Within WC, PdPtNi$_6$ (space group P-6m2) (ferromagnetic) is found to have a total magnetic moment per atom of 0.58 μB/atom. AuNiPd$_2$ (space group P3m1) was studied in PBEsol, where its total magnetic moment per atom equals 0.30 μB/atom. Within MS-PBEl, NpIr2Si2 (space group P4/nmm) (remark: not the ground state) is found to have a total magnetic moment per atom of 0.73 μB/atom. Within r2SCAN, RuRhCo$_6$ (space group Pmm2) ((001)-plane biaxial strain: -2%) is found to have a total magnetic moment per atom of 1.41 μB/atom. Within HSE06, Mn$_3$Sn (space group P6$_3$/mmc) is found to have a total magnetic moment per atom of 2.64 μB/atom. Within r2SCAN-L, IrCo$_5$Ni$_4$ (space group P3m1) (P = 7.5 GPa) is found to have a total magnetic moment per atom of 1.14 μB/atom. Within SCAN+rVV10, Co$_6$InSb (space group P4/mmm) is found to have a total magnetic moment per atom of 1.25 μB/atom. FeCoNi$_5$ (space group R3m) was studied in optPBE-vdW, where its total magnetic moment per atom equals 1.02 μB/atom.